Task: estimate the PBE0-D3(BJ)//ωB97X-D3(BJ) result for the gas-phase ion-pair formation e⁻ + Ru(EtCp)2 → Ru(EtCp)⁺ + EtCp⁻ + e⁻ (remark: not checked against measurements).
Answer: thermochemical threshold energy at 0 K 9.74 eV